At the PBEsol+DMFT level, Ca2NiSbO6 [Fm-3m] shows a largest persistent d-electron local moment in the paramagnet of 0.570 μ_B, an instantaneous d-shell moment (maximum over sites) of 1.333 μ_B and a ratio of the quasiparticle effective mass to the band mass of 2.203.
At the PBEsol+DMFT level, TaRu5Si4 [P4/mmm] (-0.75% biaxial strain in the (110) plane) shows a largest persistent d-electron local moment in the paramagnet of 0.068 μ_B, an instantaneous d-shell moment (maximum over sites) of 1.439 μ_B and a ratio of the quasiparticle effective mass to the band mass of 1.060.